Simulation summary

CdCo2F6(10-10) surface (P-31m), 17.9-Å-thick slab; HSE06 hybrid DFT; magnetic moment 0.67 μB/atom
Li8PtO6 (R-3), point defect N_O, x_N = 4.17%; HSE06 hybrid DFT; lattice constant a 5.390 Å; lattice constant c 14.92 Å; mean distance from the doped site to its 7 nearest neighbours 2.078 Å; change in volume per atom 0.536 %